Computed values

We ran hybrid DFT (HSE06) on a neutral O vacancy ($\mathrm{V_{O}}$) (next to 1 Mn and 2 Pt) in a sheet of MnPt$_{3}$O$_{8}$ (36-atom cell) (remark: not the ground state) and found that its VBM depth below vacuum is 8.13 eV.

We ran HSE03 on the (110) surface of CuMoO4 (Cmcm) (9.6 Å film) (remark: doubtful: the run may have ended in a false, metastable or unconverged electronic or spin state) and found that its VBM depth below vacuum is 5.99 eV.

When LiPoO$_{2}$Br (001) (P2$_{1}$/m, no. 11) (21.5 Å film) is calculated with HISS, the VBM depth below vacuum is 6.85 eV.

When ordered PbS$_{0.5}$Se$_{0.25}$Te$_{0.25}$ (10$\bar{1}$0) (R$\bar{3}$m, no. 166) (6.2 Å film) is calculated with AM05, the VBM depth below vacuum is 4.47 eV.

When MoSn$_{2}$O$_{6}$ (001) (P4$_{2}$/mnm, no. 136) (19.4 Å film) is calculated with hybrid DFT (HSE06), the VBM depth below vacuum is 4.61 eV.

When ScWN$_{3}$ (010) (P2$_{1}$/m, no. 11) (6.9 Å film) is calculated with TM, the VBM depth below vacuum is 4.40 eV.

When In$_{4}$NP$_{2}$As (010) (Cm, no. 8) (4.0 Å film) is calculated with r²SCAN+rVV10, the VBM depth below vacuum is 5.67 eV.

We ran r²SCAN+rVV10 on Ga$_{2}$GeTe (110) (I$\bar{4}$2d, no. 122) (16.8 Å film) and found that its VBM depth below vacuum is 4.80 eV.

We ran DFT (r2SCAN) on the (100) surface of NaO2Cl (C2/c) (11.6 Å film) and found that its VBM depth below vacuum is 5.51 eV.

We ran DFT-PBEsol on Ta$_{2}$SnO$_{6}$ (110) (C2/m, no. 12) (3.5 Å film) (remark: doubtful: the cell's symmetry or starting geometry may have kept it from a lower structure) and found that its VBM depth below vacuum is 6.45 eV.

When the (010) surface of BaGaSnSb3 (P21/m) (9.0 Å film) is calculated with TASK, the VBM depth below vacuum is 3.81 eV.

When cadmium polonide (110) (F$\bar{4}$3m, no. 216) (11.8 Å film) is calculated with N12-SX, the VBM depth below vacuum is 5.01 eV.

When ordered Cs$_{1.5}$Rb$_{1.5}$Bi (11$\bar{2}$0) (P3m1, no. 156) (12.9 Å film) is calculated with DFT-PBEsol, the VBM depth below vacuum is 2.30 eV.

When a freestanding sheet of Sb$_{2}$S$_{2}$Te (R$\bar{3}$m, no. 166) (3 layers) is calculated with r²SCAN+D3(BJ), the VBM depth below vacuum is 5.89 eV.

When the (100) surface of NaFeF3 (Pnma) (11.3 Å film) is calculated with DFT (r2SCAN), the VBM depth below vacuum is 3.84 eV.

When scandium(III) selenide (010) (P2$_{1}$/m, no. 11) (9.5 Å film) is calculated with HSE03, the VBM depth below vacuum is 6.10 eV.